Pd2PtAg6 (space group C2/m) was studied in DFT-r2SCAN, where its unscreened free-carrier plasma energy ħω_p equals 5.41 eV, its smallest principal Drude plasma energy ħω_p equals 4.89 eV, its plasmonic figure of merit −ε′/ε″ at 633 nm equals 0.44, its solar absorptance at zero transmittance equals 34 %, its visible light transmittance of a 10 nm film equals 31 % and its spectral width of the hyperbolic regime equals 0.00 eV.
Within DFT-r2SCAN, VCr2C (space group Cmcm) is found to have an unscreened free-carrier plasma energy ħω_p of 3.60 eV, a solar absorptance at zero transmittance of 38 %, a visible light transmittance of a 10 nm film of 15 % and an avg. Im ε_inter for λ from 800 to 2500 nm of 56.
Within DFT-r2SCAN, La3Pt2Sn3 (space group Cmcm) is found to have an unscreened free-carrier plasma energy ħω_p of 2.44 eV, a smallest principal Drude plasma energy ħω_p of 1.78 eV, a position of the lowest plasmon resonance of 12.65 eV, a solar absorptance at zero transmittance of 50 %, a visible light transmittance of a 10 nm film of 27 % and a spectral width of the hyperbolic regime of 0.00 eV.
Within DFT-r2SCAN, ordered Ba0.5Ca0.5MgAu2 (space group R-3m) is found to have an unscreened free-carrier plasma energy ħω_p of 4.91 eV, a smallest principal Drude plasma energy ħω_p of 2.93 eV, a position of the lowest plasmon resonance of 7.79 eV, a plasmonic figure of merit −ε′/ε″ at 633 nm of 0.73, a solar absorptance at zero transmittance of 34 % and a visible light transmittance of a 10 nm film of 39 %.
Sr2Rh2Zn15 (space group R-3m) was studied in DFT-r2SCAN, where its unscreened free-carrier plasma energy ħω_p equals 3.81 eV, its smallest principal Drude plasma energy ħω_p equals 3.44 eV, its position of the lowest plasmon resonance equals 12.20 eV, its plasmonic figure of merit −ε′/ε″ at 633 nm equals 0.59, its solar absorptance at zero transmittance equals 29 % and its visible light transmittance of a 10 nm film equals 23 %.
Ni4Pd5 (space group I4/mmm) was studied in DFT-r2SCAN, where its unscreened free-carrier plasma energy ħω_p equals 5.74 eV, its smallest principal Drude plasma energy ħω_p equals 5.60 eV, its plasmonic figure of merit −ε′/ε″ at 633 nm equals 0.81, its solar absorptance at zero transmittance equals 27 %, its visible light transmittance of a 10 nm film equals 23 % and its spectral width of the hyperbolic regime equals 0.00 eV.
Within r²SCAN+rVV10, Mg4In3Bi4 (space group Immm) is found to have an unscreened free-carrier plasma energy ħω_p of 3.44 eV, a smallest principal Drude plasma energy ħω_p of 2.82 eV, a position of the lowest plasmon resonance of 12.18 eV, a solar absorptance at zero transmittance of 39 %, a visible light transmittance of a 10 nm film of 15 % and a spectral width of the hyperbolic regime of 0.00 eV.
Within DFT-r2SCAN, MnRhCuSn (space group F-43m) is found to have an unscreened free-carrier plasma energy ħω_p of 6.23 eV, a position of the lowest plasmon resonance of 13.95 eV, a solar absorptance at zero transmittance of 43 %, a visible light transmittance of a 10 nm film of 36 % and an avg. Im ε_inter for λ from 800 to 2500 nm of 11.
Cu2RhSe4 (space group P2/m) was studied in DFT-r2SCAN, where its unscreened free-carrier plasma energy ħω_p equals 2.79 eV, its smallest principal Drude plasma energy ħω_p equals 2.39 eV, its position of the lowest plasmon resonance equals 19.51 eV, its solar absorptance at zero transmittance equals 57 %, its visible light transmittance of a 10 nm film equals 30 % and its spectral width of the hyperbolic regime equals 0.00 eV.
Within DFT-r2SCAN, VRh2Ir8 (space group C2/m) is found to have an unscreened free-carrier plasma energy ħω_p of 5.28 eV, a smallest principal Drude plasma energy ħω_p of 5.10 eV, a plasmonic figure of merit −ε′/ε″ at 633 nm of 0.59, a solar absorptance at zero transmittance of 22 %, a visible light transmittance of a 10 nm film of 9 % and a spectral width of the hyperbolic regime of 0.00 eV.
Within DFT-r2SCAN, CoGaSn2Te (space group P4/mmm) is found to have an unscreened free-carrier plasma energy ħω_p of 1.66 eV, a smallest principal Drude plasma energy ħω_p of 1.49 eV, a position of the lowest plasmon resonance of 15.04 eV, a solar absorptance at zero transmittance of 44 %, a visible light transmittance of a 10 nm film of 9 % and a spectral width of the hyperbolic regime of 0.00 eV.
La2YCoBi (space group P4/mmm) was studied in r²SCAN+rVV10, where its unscreened free-carrier plasma energy ħω_p equals 3.77 eV, its smallest principal Drude plasma energy ħω_p equals 3.02 eV, its position of the lowest plasmon resonance equals 12.36 eV, its solar absorptance at zero transmittance equals 50 %, its visible light transmittance of a 10 nm film equals 29 % and its spectral width of the hyperbolic regime equals 0.00 eV.
Pt2In2Ga (space group Immm) was studied in DFT-r2SCAN, where its unscreened free-carrier plasma energy ħω_p equals 6.82 eV, its smallest principal Drude plasma energy ħω_p equals 5.47 eV, its position of the lowest plasmon resonance equals 13.87 eV, its plasmonic figure of merit −ε′/ε″ at 633 nm equals 0.40, its solar absorptance at zero transmittance equals 36 % and its visible light transmittance of a 10 nm film equals 34 %.
Within DFT-r2SCAN, ordered CuGeAs0.5P1.5 (space group C2) is found to have an unscreened free-carrier plasma energy ħω_p of 4.16 eV, a smallest principal Drude plasma energy ħω_p of 4.10 eV, a position of the lowest plasmon resonance of 18.00 eV, a solar absorptance at zero transmittance of 53 %, a visible light transmittance of a 10 nm film of 64 % and a spectral width of the hyperbolic regime of 0.00 eV.
Within DFT-r2SCAN, PdAl5 (space group I4/mcm) is found to have an unscreened free-carrier plasma energy ħω_p of 4.49 eV, a smallest principal Drude plasma energy ħω_p of 3.58 eV, a position of the lowest plasmon resonance of 16.46 eV, a plasmonic figure of merit −ε′/ε″ at 633 nm of 0.09, a solar absorptance at zero transmittance of 33 % and a visible light transmittance of a 10 nm film of 11 %.
Ca5AuZn2 (space group I4/mcm) was studied in DFT-r2SCAN, where its unscreened free-carrier plasma energy ħω_p equals 2.73 eV, its smallest principal Drude plasma energy ħω_p equals 2.36 eV, its position of the lowest plasmon resonance equals 10.35 eV, its plasmonic figure of merit −ε′/ε″ at 633 nm equals 1.1, its solar absorptance at zero transmittance equals 29 % and its visible light transmittance of a 10 nm film equals 43 %.
CaPd6Bi (space group P4/mmm) was studied in DFT-r2SCAN, where its unscreened free-carrier plasma energy ħω_p equals 3.75 eV, its smallest principal Drude plasma energy ħω_p equals 3.70 eV, its position of the lowest plasmon resonance equals 9.60 eV, its plasmonic figure of merit −ε′/ε″ at 633 nm equals 0.22, its solar absorptance at zero transmittance equals 41 % and its visible light transmittance of a 10 nm film equals 22 %.
ScZrAl2 (space group Pmma) was studied in DFT-r2SCAN, where its unscreened free-carrier plasma energy ħω_p equals 3.58 eV, its smallest principal Drude plasma energy ħω_p equals 3.33 eV, its position of the lowest plasmon resonance equals 15.48 eV, its plasmonic figure of merit −ε′/ε″ at 633 nm equals 0.02, its solar absorptance at zero transmittance equals 44 % and its visible light transmittance of a 10 nm film equals 24 %.
Within DFT-r2SCAN, ScNiSn (space group Pnma) is found to have an unscreened free-carrier plasma energy ħω_p of 3.62 eV, a smallest principal Drude plasma energy ħω_p of 3.12 eV, a position of the lowest plasmon resonance of 15.44 eV, a solar absorptance at zero transmittance of 49 %, a visible light transmittance of a 10 nm film of 29 % and a spectral width of the hyperbolic regime of 0.00 eV.
Within DFT-r2SCAN, NdNi2Al3 (space group P6/mmm) is found to have an unscreened free-carrier plasma energy ħω_p of 4.74 eV, a smallest principal Drude plasma energy ħω_p of 4.55 eV, a position of the lowest plasmon resonance of 15.31 eV, a solar absorptance at zero transmittance of 45 %, a visible light transmittance of a 10 nm film of 28 % and a spectral width of the hyperbolic regime of 0.00 eV.
EuPt4In (space group F-43m) was studied in DFT-r2SCAN, where its unscreened free-carrier plasma energy ħω_p equals 3.51 eV, its position of the lowest plasmon resonance equals 12.57 eV, its solar absorptance at zero transmittance equals 41 %, its visible light transmittance of a 10 nm film equals 17 % and its avg. Im ε_inter for λ from 800 to 2500 nm equals 42.
ScNbAl2 (space group P4/mmm) was studied in DFT-r2SCAN, where its unscreened free-carrier plasma energy ħω_p equals 4.84 eV, its position of the lowest plasmon resonance equals 16.27 eV, its plasmonic figure of merit −ε′/ε″ at 633 nm equals 0.07, its solar absorptance at zero transmittance equals 42 %, its visible light transmittance of a 10 nm film equals 30 % and its spectral width of the hyperbolic regime equals 0.00 eV.
TiNi7 (space group P-6m2) was studied in DFT-r2SCAN, where its unscreened free-carrier plasma energy ħω_p equals 3.44 eV, its smallest principal Drude plasma energy ħω_p equals 3.25 eV, its position of the lowest plasmon resonance equals 10.79 eV, its plasmonic figure of merit −ε′/ε″ at 633 nm equals 0.11, its solar absorptance at zero transmittance equals 34 % and its visible light transmittance of a 10 nm film equals 17 %.
Within DFT-r2SCAN, Y3Pt2Zn3 (space group P-62m) is found to have an unscreened free-carrier plasma energy ħω_p of 3.80 eV, a smallest principal Drude plasma energy ħω_p of 3.16 eV, a position of the lowest plasmon resonance of 13.32 eV, a plasmonic figure of merit −ε′/ε″ at 633 nm of 0.52, a solar absorptance at zero transmittance of 35 % and a visible light transmittance of a 10 nm film of 30 %.
Within DFT-r2SCAN, BaIn2GaGe (space group Imm2) is found to have an unscreened free-carrier plasma energy ħω_p of 4.24 eV, a smallest principal Drude plasma energy ħω_p of 1.72 eV, a position of the lowest plasmon resonance of 11.33 eV, a plasmonic figure of merit −ε′/ε″ at 633 nm of 0.00, a solar absorptance at zero transmittance of 38 % and a visible light transmittance of a 10 nm film of 17 %.
Ir3In7 (space group Im-3m) was studied in DFT-r2SCAN, where its unscreened free-carrier plasma energy ħω_p equals 2.95 eV, its position of the lowest plasmon resonance equals 12.88 eV, its solar absorptance at zero transmittance equals 47 %, its visible light transmittance of a 10 nm film equals 37 % and its avg. Im ε_inter for λ from 800 to 2500 nm equals 34.
Within DFT-r2SCAN, Er4Os7Ge6 (space group Im-3m) is found to have an unscreened free-carrier plasma energy ħω_p of 2.60 eV, a position of the lowest plasmon resonance of 20.44 eV, a solar absorptance at zero transmittance of 49 %, a visible light transmittance of a 10 nm film of 27 % and an avg. Im ε_inter for λ from 800 to 2500 nm of 25.
Within DFT-r2SCAN, La3RhIr (space group C2/m) is found to have an unscreened free-carrier plasma energy ħω_p of 2.51 eV, a smallest principal Drude plasma energy ħω_p of 2.16 eV, a position of the lowest plasmon resonance of 11.20 eV, a solar absorptance at zero transmittance of 49 %, a visible light transmittance of a 10 nm film of 30 % and a spectral width of the hyperbolic regime of 0.00 eV.
Within DFT-r2SCAN, SrCaMg6 (space group Amm2) is found to have an unscreened free-carrier plasma energy ħω_p of 4.53 eV, a smallest principal Drude plasma energy ħω_p of 4.30 eV, a position of the lowest plasmon resonance of 9.90 eV, a plasmonic figure of merit −ε′/ε″ at 633 nm of 2.1, a solar absorptance at zero transmittance of 19 % and a visible light transmittance of a 10 nm film of 41 %.
Nb5B2S2 (space group Cmce) was studied in DFT-r2SCAN, where its unscreened free-carrier plasma energy ħω_p equals 3.48 eV, its smallest principal Drude plasma energy ħω_p equals 2.56 eV, its position of the lowest plasmon resonance equals 22.35 eV, its solar absorptance at zero transmittance equals 42 %, its visible light transmittance of a 10 nm film equals 23 % and its spectral width of the hyperbolic regime equals 0.00 eV.
Within DFT-r2SCAN, YbAu2In (space group Fm-3m) is found to have an unscreened free-carrier plasma energy ħω_p of 5.42 eV, a position of the lowest plasmon resonance of 3.68 eV, a spectral width of the transmission window above the plasmon of 0.00 eV, a plasmonic figure of merit −ε′/ε″ at 633 nm of 2.1, a solar absorptance at zero transmittance of 19 % and a visible light transmittance of a 10 nm film of 36 %.
Within DFT-r2SCAN, ordered Mg1.5Zn0.5Sn (space group Ibam) is found to have an unscreened free-carrier plasma energy ħω_p of 4.35 eV, a smallest principal Drude plasma energy ħω_p of 3.58 eV, a position of the lowest plasmon resonance of 12.70 eV, a solar absorptance at zero transmittance of 41 %, a visible light transmittance of a 10 nm film of 6 % and a spectral width of the hyperbolic regime of 0.00 eV.